Computed values

HfTiIr2 (Pmma), 4 + 4 superlattice by GGA-PBEsol => DOS within ~0.4 eV of E_F 0.813 states/eV per atom
CaPd2SnSi (I4mm) by AM05 => DOS within ~0.4 eV of E_F 0.512 states/eV per atom